Computed values

[r²SCAN] Fe2Ga2S5 in P-3m1, +2.4% uniaxial strain along [11-20], other dimensions held (remark: not the ground state): maximum atom-resolved spin moment = 3.538 μ_B
[r²SCAN] SnN in P-62m: average volume per atom = 14.3 Å³ per atom
[LDA] AlZn2CuLa in Imm2: density of states within about 0.2 eV of the Fermi energy = 0.756 states/eV per atom
[PBEsol] ordered PbSi0.25Ge0.75 in P3m1, -1.5% equibiaxial strain in (10-10) (remark: without LO-TO splitting): ω_max(Γ) = 331 1/cm
[r²SCAN] GaIn2P3 in R3: average volume per atom = 23.8 Å³ per atom
[PBEsol] Cd3Ti4 in P6/mmm: bulk modulus = 108 GPa
[r²SCAN] NbWIr6 in P-6m2: resistivity ρ at 300 K = 14.5 micro-ohm cm
[PBEsol] Hf2MnN in Cmcm: average volume per atom = 14.6 Å³ per atom
[r²SCAN] NiRh2Ti in P4/mmm (remark: without LO-TO splitting): ω_max(Γ) = 248 1/cm
[PET-OMAD-S (machine-learned potential)] Ti6P in P-31m (remark: without LO-TO splitting): ω_max(Γ) = 492 1/cm
[r²SCAN] ordered KCaI0.5Br2.5 in Amm2: average volume per atom = 33.8 Å³ per atom
[PBEsol] ordered Ta0.25Nb0.75As0.25Sb0.75 in Pmm2: bulk modulus = 149 GPa
[HSE06] ordered In0.5Al0.5N in P3m1, +1% equibiaxial strain in (11-20): calculated band gap Eg = 1.95 eV; vs lab value: In0.5Al0.5N (alloy, wurtzite, P63mc): optical gap 2.56 eV (film, sputtered on sapphire, degenerate n-type 10^20-10^21 cm-3, Burstein-Moss shifted)
[HSE03] K3ZnF6 in P-1 (remark: doubtful: a missing or small moment may come from starting with too little spin, or none): calculated band gap Eg = 0.00 eV
[LDA] SnNb2Ti in P42/mmc: density of states within about 0.2 eV of the Fermi energy = 1.596 states/eV per atom
[r²SCAN] CuLaO in P4/nmm: ΔEf = -1.89 eV per atom
[rVV10] TiWS2Te2 in P-6m2, -1% uniaxial strain along [11-20] (remark: doubtful: the cells may be in different spin or electronic states, so their differences needn't come from the stated change): total magnetic moment per atom = 0.04 μ_B/atom
[rev-vdW-DF2] ZnIrLa in P-6m2, [1-100] axis strained uniaxially by +2.4%: density of states within about 0.2 eV of the Fermi energy = 0.506 states/eV per atom, mean Fermi velocity ⟨vF⟩ = 4.139 10⁵ m/s, E_strain = 0.726 meV atom⁻¹, uniaxial stress σ (positive in tension) = 0.179 GPa
[MEAM (force field)] NiFe3Mn4 in P4/mmm (remark: without LO-TO splitting): ω_max(Γ) = 291 1/cm
[PET-OMat-S (machine-learned potential)] ZnNb3 in Pm-3m: average volume per atom = 17.3 Å³ per atom
[MACE-MPA-0 (machine-learned potential)] SrCdSn in P63mc: ΔEf = -0.54 eV per atom
[LDA] YRbSeTe in R3m: softest optical mode frequency at q = 0 (negative if unstable) = 79.02 1/cm
[HSE06] ordered Al0.25Ga0.75O in C2: average volume per atom = 13.3 Å³ per atom
[MACE-MPA-0 (machine-learned potential)] NiIr2 in P-3m1, ε = +2% along [11-20], all other strain components zero (remark: without LO-TO splitting): ω_max(Γ) = 211 1/cm
[PET-MAD-S 1.6 (machine-learned potential)] SnCGeSi5 in Pmm2, [001]–[010] shear strain: +4.5% (remark: without LO-TO splitting): ω_max(Γ) = 676 1/cm
[HSEsol] RuScCa2O6 in Fm-3m (remark: not the ground state; without LO-TO splitting): ω_max(Γ) = 916 1/cm
[PBEsol] PdRb2F2I2 in Pmm2: average volume per atom = 30.4 Å³ per atom
[PBEsol] IrLa2 in Pnnm: average volume per atom = 32.1 Å³ per atom
[r²SCAN] AgCu3 in I4/mmm, using the Pd3Ag cell parameters: resistivity ρ at 300 K = 6.2 micro-ohm cm
[PBEsol] Ba2Cu2CoO2S2 in I4/mmm, at 6 GPa: average volume per atom = 15.4 Å³ per atom
[PBEsol] NbTiPb2O6 in P4/mmm, -1% equibiaxial strain in (001): density of states within about 0.2 eV of the Fermi energy = 0.236 states/eV per atom, E_strain = 3.033 meV atom⁻¹, half-trace of the in-plane stress tensor (compression negative) = -3.951 GPa
[PBEsol] Cu3PSSe3 in Cm (remark: without LO-TO splitting): ω_max(Γ) = 400 1/cm